Calculated properties

near-interfacial V_O in an amorphous Al₂O₃/SiO₂ bilayer, both layers amorphous, 1.2 Å into the amorphous Al2O3 from interface 2, at a site bonded to 2 Al, Fermi level at the VBM of amorphous Al2O3, against O2 molecules by HISS (remark: one site in one model; not checked against measurements) => formation energy (charge +1) 3.09 eV, formation energy (charge 0) 6.10 eV
COH adsorbed on the W(110) surface by optB88-vdW//rev-vdW-DF2 (remark: the same calculation in rev-vdW-DF2 missed its lab check) => formation energy (against CH4(g), H2O(g) and H2(g)) 0.70 eV
Al(N(CH3)3) adsorbed on Al-terminated θ-CuAl2(001) by rev-vdW-DF2 (remark: this method missed its lab check) => formation energy (against Al(s), CH4(g), NH3(g) and H2(g)) 1.89 eV
AlCpCl adsorbed on Al-terminated Al3Ta(110) by r²SCAN+rVV10//rev-vdW-DF2 (remark: the same calculation in rev-vdW-DF2 missed its lab check) => formation energy (against Al(s), CH4(g), HCl(g) and H2(g)) 3.95 eV
OH adsorbed on Hf/N-terminated HfN(100) by r²SCAN+rVV10//rev-vdW-DF2 (remark: the same calculation in rev-vdW-DF2 missed its lab check; the program warned about an electronic state) => formation energy (against H2O(g) and H2(g)) -1.98 eV
one added water molecule (whole or as two hydroxyls) in amorphous In-Zn oxide (In:Zn = 1:2), at a site beside a void where it rests at charge 0 as two hydroxyls, with O bonded to Zn at 1.95 Å, In at 2.19 Å, Zn at 2.29 Å, and O bonded to Zn at 1.96 Å, Zn at 1.98 Å, Zn at 2.46 Å, Fermi level at the conduction band minimum, against water vapour by HSE06 (relaxed in HSE06) (remark: a learned potential made the glass; not checked against measurements, and a related check on crystals missed; without dispersion; one site in one model) => formation energy (charge 0) -0.74 eV
N on O's site in amorphous In-Ga-Zn oxide (In:Ga:Zn = 5:1:3), at an O site originally bonded to In at 2.07 Å, Zn at 2.15 Å, In at 2.23 Å, In at 2.34 Å, Fermi level at the conduction band minimum, against ½N2 and ½O2 by DFT-r2SCAN (remark: a learned potential made the glass; not checked against measurements, and a related check on crystals missed; a single hole may be bound too weakly; one site in one model; may include the glass's own relaxation) => formation energy (charge 0) 4.46 eV
one extra H2O molecule (intact or dissociated into two OH groups) in amorphous In-Ga-Zn-O (In:Ga:Zn = 1:3:2), at a site beside a void where it rests at charge 0 as two hydroxyls, with O bonded to Zn at 1.94 Å, In at 2.14 Å, Zn at 2.39 Å, and O bonded to Zn at 2.04 Å, In at 2.18 Å, In at 2.42 Å, Fermi level at the conduction band minimum, against water vapour by DD-PBE0 (remark: a learned potential made the glass; not checked against measurements, and a related check on crystals missed; without dispersion; one site in one model) => formation energy (charge 0) -0.84 eV
fluorine interstitial in a-InGaZnO₄, at a site where it rests at charge -1 as a fluoride ion, with F bonded to Ga at 1.99 Å, Zn at 2.32 Å, Fermi level at the conduction band minimum, against ½F2 by DD-PBE0 (remark: a learned potential made the glass; not checked against measurements; one site in one model) => formation energy (charge -1) -3.67 eV
Al(CH₃)Cl adsorbed on the (100) facet of RuAl with Al as the terminating layer by RPBE//rev-vdW-DF2 (remark: the same calculation in rev-vdW-DF2 missed its lab check) => formation energy (against Al(s), CH4(g), HCl(g) and H2(g)) -0.74 eV
CHCC adsorbed on the Cu(111) surface by rev-vdW-DF2 (remark: this method missed its lab check) => formation energy (against CH4(g) and H2(g)) 5.99 eV
COH adsorbed on NiAl(110) exposing both Al and Ni atoms by optB88-vdW//rev-vdW-DF2 (remark: the same calculation in rev-vdW-DF2 missed its lab check) => formation energy (against CH4(g), H2O(g) and H2(g)) 2.20 eV
OH/CoSi₂(111) (Si termination, SiCl precoverage 5.4 nm⁻²), 1.12 nm² cell by RPBE//rev-vdW-DF2 (remark: the same calculation in rev-vdW-DF2 missed its lab check on clean surfaces) => formation energy (against H2O(g) and H2(g)) -0.36 eV, change in adsorption energy from the clean surface (positive if weaker) 0.03 eV
amorphous In₂O₃ with one O atom replaced by N, at an O site originally bonded to In at 2.04 Å, In at 2.05 Å, In at 2.10 Å, Fermi level at the conduction band minimum, against ½N2 and ½O2 by DD-PBE0 (remark: a learned potential made the glass; not checked against measurements, and a related check on crystals missed; a single hole may be bound too weakly; one site in one model; may include the glass's own relaxation) => formation energy (charge 0) 4.56 eV
Ru(CH3CH)Cp(CO)2 adsorbed on Ru(0001) by r²SCAN+rVV10//rev-vdW-DF2 (remark: the same calculation in rev-vdW-DF2 missed its lab check; some starts fell apart, so it may be short-lived) => formation energy (against Ru(s), CH4(g), H2O(g) and H2(g)) 9.11 eV
STHs (O-O peroxide defect, q = +2) in a-In-Ga-O (In/Ga = 3/1), on atoms within a few Å of an O site at the top of the valence band, originally bonded to In at 2.03 Å, In at 2.05 Å, In at 2.21 Å, Fermi level at the conduction band minimum, against the perfect film by DFT-r2SCAN (remark: a learned potential made the glass; not checked against measurements, and a related check on crystals missed; one site in one model) => formation energy (charge +2) 2.11 eV
SiCl₂SiCl₃ adspecies on the Si-terminated (011) surface of PtSi (cell axes b < a < c) by rev-vdW-DF2 (remark: this method missed its lab check) => formation energy (against HCl(g), SiH4(g) and H2(g)) -5.24 eV
SiI adsorbed on the (10-12) facet of TaSi₂ with Si as the terminating layer by optB88-vdW//rev-vdW-DF2 (remark: the same calculation in rev-vdW-DF2 missed its lab check) => formation energy (against SiH4(g), HI(g) and H2(g)) -1.56 eV
one added water molecule (whole or as two hydroxyls) in amorphous In-Ga oxide (In:Ga = 1:2), mean over sites beside voids, Fermi level at the conduction band minimum, against water vapour by HSE06 (relaxed in HSE06) (remark: a learned potential made the glass; not checked against measurements, and a related check on crystals missed; without dispersion) => formation energy (charge 0, as two hydroxyls) -0.78 eV, formation energy (charge 0, as a whole molecule) 0.04 eV
CH₂CHCH₂-precovered Rh(111) (2.0 CH₂CHCH₂ per nm²) with adsorbed NH₂NH, 1.01 nm² cell by r²SCAN+rVV10//rev-vdW-DF2 (remark: the same calculation in rev-vdW-DF2 missed its lab check on clean surfaces; the slab's lower magnetic state isn't used) => formation energy (against NH3(g) and H2(g)) 0.73 eV, change in adsorption energy from the clean surface (positive if weaker) 0.31 eV
SiHOC(CF₃)(CHC(CF₃)(O)) on Ir(111) by rev-vdW-DF2 (remark: this method missed its lab check) => formation energy (against H2O(g), CH4(g), SiH4(g), HF(g) and H2(g)) 6.14 eV
interstitial chlorine in amorphous gallium zinc oxide (Ga:Zn = 1:5), at a site where it rests at charge -1 as a chloride ion, with Cl bonded to Zn at 2.25 Å, Zn at 2.62 Å, Fermi level at the conduction band minimum, against ½Cl2 by DD-PBE0 (remark: a learned potential made the glass; not checked against measurements; one site in one model) => formation energy (charge -1) -2.03 eV
adsorbed TaNF₄ on ε-TaN(10-11) (N termination) by rev-vdW-DF2 (remark: this method missed its lab check) => formation energy (against Ta(s), HF(g), NH3(g) and H2(g)) -8.48 eV
Si₂ adsorbed on RhAl(110) exposing both Al and Rh atoms by rev-vdW-DF2 (remark: this method missed its lab check; an adsorbate's atoms are at most weakly bonded to each other) => formation energy (against SiH4(g) and H2(g)) -0.83 eV
interstitial oxygen in amorphous gallium zinc oxide (Ga:Zn = 5:1), at a site where it rests at charge 0 as a peroxide ion, with O bonded to Ga at 1.82 Å, and O bonded to Zn at 1.92 Å, Ga at 1.92 Å, Fermi level at the conduction band minimum, against ½O2 by DFT-HSE06 (remark: a learned potential made the glass; not checked against measurements, and a related check on crystals missed; one site in one model) => formation energy (charge 0) 1.40 eV, formation energy (charge -2) -2.07 eV
interstitial oxygen in amorphous gallium zinc oxide (Ga:Zn = 1:2), at a site where it rests at charge 0 as a peroxide ion, with O bonded to Zn at 1.92 Å, Zn at 2.08 Å, and O bonded to Ga at 1.88 Å, Zn at 2.03 Å, Fermi level at the conduction band minimum, against ½O2 by DD-PBE0 (remark: a learned potential made the glass; not checked against measurements, and a related check on crystals missed; one site in one model) => formation energy (charge 0) 0.89 eV
NH adsorbed on the Pt(111) surface by RPBE//rev-vdW-DF2 (remark: the same calculation in rev-vdW-DF2 missed its lab check) => formation energy (against NH3(g) and H2(g)) 0.77 eV
CHCHCHCCH adsorbed on the (010) surface of NiSi with mixed Ni/Si termination (lattice parameters b < a < c) by RPBE//rev-vdW-DF2 (remark: the same calculation in rev-vdW-DF2 missed its lab check) => formation energy (against CH4(g) and H2(g)) 6.68 eV
cyclo[CH(SiCl)CHCHCHCH] adsorbed on Si-terminated ZrSi2(021) (axes c < a < b) by RPBE//rev-vdW-DF2 (remark: the same calculation in rev-vdW-DF2 missed its lab check) => formation energy (against HCl(g), SiH4(g), CH4(g) and H2(g)) 5.94 eV
near-interface V_O, monoclinic HfO₂(001) on amorphous SiO₂, 1.9 Å into the amorphous SiO2 from interface 2, at a site bonded to 2 Si, Fermi level at the VBM of monoclinic HfO2, against O2 molecules by DFT-HSE06 (remark: one site in one model; not checked against measurements) => formation energy (charge +1) 4.08 eV, formation energy (charge 0) 5.13 eV
vacant Pd site in amorphous Pd₇₈Cu₆Si₁₆, mean over sites by DFT-r2SCAN (remark: not checked against measurements; a learned potential made the glass; sites were chosen for an easy hop of the host's atom) => formation energy (against bulk Pd) 1.10 eV
O_i in a-In-Ga-Zn-O (In:Ga:Zn = 5:1:6), at a site where it rests at charge 0 as a peroxide ion, with O bonded to Ga at 1.88 Å, In at 2.37 Å, and O bonded to Zn at 2.01 Å, Zn at 2.12 Å, In at 2.36 Å, Fermi level at the conduction band minimum, against ½O2 by DD-PBE0 (remark: a learned potential made the glass; not checked against measurements, and a related check on crystals missed; one site in one model; includes a lasting rearrangement of the glass) => formation energy (charge -2) -1.11 eV